Calculated properties

compound  space group  system  theory  remark  formation energy per atom [eV atom⁻¹]  experimental value
In6TeSeF14  Cm  -  rev-vdW-DF2  -  -2.13  -
NbSe4Te2Ti2  C2/m  -  r²SCAN+rVV10  -  -1.02  -
In5NiPd6  Immm  -  PET-OMat-S (machine-learned potential)  -  -0.42  -
CoGaZr2  P2_1/m  -  r²SCAN+rVV10  -  -0.45  -
Si6VW2  I4/mmm  -  PET-MAD-S 1.6 (machine-learned potential)  -  -0.35  -
CoNi3Pt2  Cm  -  MACE-MPA-0 (machine-learned potential)  -  -0.04  -
AgBa2Cu  P2_1/m  -  MS-B86bl  doubtful: it includes the strain energy of another functional's geometry  -0.10  -
CoPt5W2  Amm2  -  r2SCAN  doubtful: a missing or small moment may come from starting with too little spin, or none  -0.14  -
Co5Ni2  C2/m  -  PET-OMat-S (machine-learned potential)  -  0.01  -
IrTi2Zr  Ama2  -  r2SCAN  -  -0.52  -
MgCu2GeO4  I-4  -  LDA  -  -1.60  -
Cu2S3Si  Imm2  -  HSE06  -  -0.57  -
Ra2Si  Fm-3m  -  PET-MAD-S 1.6 (machine-learned potential)  -  -0.29  -
BiInO3  Pnma  -  LAK  doubtful: it includes the strain energy of another functional's geometry  -1.66  -
ordered In0.25Al0.75As0.5Sb0.5  Cmm2  -  LDA  doubtful: it includes the strain energy of another functional's geometry  -0.23  -
Al5RhY  P4/mmm  -  r2SCAN  -  -0.67  -
Ba6GaSb2  P-62m  -  r2SCAN  -  -0.82  -
Co3Ag2Cu3  P3m1  -  PBEsol  -  0.20  -
AuGe2Zr  P4/nmm  -  PET-OMAD-S (machine-learned potential)  -  -0.52  -
Ga2Al2BP5  Cm  -  PBEsol  -  -0.37  -
MgPb2SSe2  Imm2  -  r2SCAN  -  -0.91  -
CaCoIrSi2  I-4m2  -  r²SCAN-L  doubtful: it includes the strain energy of another functional's geometry  -0.75  -
Al7Ni4Pt3  P4/mmm  -  HSE06  -  -0.88  -
Co2Ga3V  P4/mmm  -  HSE06  doubtful: it includes the strain energy of another functional's geometry  -0.12  -
Sb4S3Te3  P2/m  sheet, 1 layer  TPSS  doubtful: it includes the strain energy of another functional's geometry  -0.14  -
Ca5MnP4  Cm  -  r2SCAN  not the ground state  -1.21  -
post-perovskite MgGeO3  Cmcm  -  MACE-MPA-0 (machine-learned potential)  -  -2.14  MgGeO3 (phase not stated): formation enthalpy = -1208.3 kJ/mol, or -2.5046 eV/atom (298 K)
CrMo7W  Fmm2  -  r2SCAN  -  0.06  -
Mg3Cd2BeS3Te3  Cm  -  r2SCAN  -  -0.96  -
Cu2NiRh  C2/m  -  HSE06  doubtful: it includes the strain energy of another functional's geometry  0.10  -
As2IrLaRh  P4/nmm  -  r²SCAN+D3(BJ)-ATM+SOC  doubtful: it includes the strain energy of another functional's geometry  -1.01  -
Sr2Ca2SiGe  Imma  -  LDA  doubtful: it includes the strain energy of another functional's geometry  -0.52  -